Computed values

## Ag₂GaMnTe₄ (Pmn2₁)
r2SCAN results
net spin moment: 0.00 μB/atom

## ScZrMnNi3 (R3m)
r2SCAN results
net spin moment: 0.51 μB/atom

## TiMnSnSb (P3m1)
r²SCAN+rVV10 results
net spin moment: 0.97 μB/atom

## Ba₂Li₆Mg₂Na₃ (P6/mmm)
r2SCAN results
net spin moment: 0.00 μB/atom